r2SCAN predicts that orthorhombic ordered Hf0.5Zr0.5Ge (#26) (superlattice, 2/2 stacking) has a mean distance from Zr to its 7 nearest neighbours of 2.818 Å.